With GGA-PBE, we obtain for ZnHgSSe in No. 156 (remark: doubtful: it includes the strain energy of another functional's geometry) a formation energy of -0.4 eV atom⁻¹.
Calculations on K2NaAlAs2 in Ibam with HSEsol yield a calculated direct gap E$_g$,dir of 1.848 eV.
With PET-OMAD-S (machine-learned potential), we obtain for Pb₄SeSTe₂ in P4/mmm, no. 123 a bulk modulus of 46 GPa.
Calculations on Ga3AlN4 in P3m1 with GGA-PBE yield a static k value of 10.
With GGA-PBE, we obtain for NaCuInGaO4 in P3m1 a volume per atom of 14 Å3/atom.
With PET-OMat-S (machine-learned potential), we obtain for Ba$_2$SnTiO$_6$ in No. 123 (under uniaxial strain of +3% in the [100] direction) a volume per atom of 14 Å3/atom.
With PBE+D2, we obtain for paraelectric LiNbO$_3$ in No. 167 (at a pressure of 16 GPa) an orientationally averaged effective hole mass (harmonic average) of 0.768 mₑ.
With r2SCAN0, we obtain for ordered Sc$_{0.875}$In$_{0.125}$N in No. 12 a calculated electronic band gap of 2.3 eV.